First-principles data

Formula & Space group & System & Functional & Result \\
\hline
LaAlSeS & Pm & +0.8% biaxial strain in the (001) plane & r2SCAN meta-GGA & E(ε) − E(0) 1.194 meV atom⁻¹; half-trace of the in-plane stress tensor (compression negative) 0.976 GPa \\
PbHg3SeTe3 & R3m & - & DFT-LDA & V/N 34.6 Å³/atom \\